Calculated properties

## 2H-WSe2:Mo (P63/mmc, [Mo] = 6.7×10²⁰ cm⁻³, 4.17% of W sites), bulk layered crystal, periodic array of neutral dopants, at the undoped r2SCAN+rVV10 lattice, no spin-orbit coupling
TASK on r2SCAN+rVV10 geometries results
remark: not checked against measurements
energy of the conduction valley at 0.25 of the way from K to H relative to the band edge (undoped host): 0.096 eV
change on doping in the energy of the conduction valley at 0.25 of the way from K to H relative to the band edge: 0.014 eV
depth of the valence valley at K below the valence band edge (undoped host): 0.222 eV
change on doping in the depth of the valence valley at K below the valence band edge: 0.002 eV